Simulation summary

At the RPBE level, B_i at the Σ3 (112)[1-10] symmetric tilt GB of fluorite-structured CoSi2 (one impurity atom per 1.04 nm²) (remark: not checked against measurements; it's nearly two separate defects in one place) shows a segregation energy from its most stable form, which pushes one Co off its site into an interstice, in bulk CoSi2 (negative if bound) (most stable site) of -0.21 eV.